[WC] yttrium orthoaluminate (YAlO₃) in Imma, at p = 2 GPa: enthalpy relative to the R3̄c phase = -2.23 meV atom⁻¹
[GGA-PBE] Hf₂TiTaN₄ in P2/m: theoretical density = 12.16 g cm⁻³, average distance from each atom to its closest neighbor = 2.207 Å, cell parameter a = 5.406 Å, lattice constant b = 3.151 Å, unit-cell parameter c = 5.457 Å, lattice angle β of the conventional cell = 109.5 degrees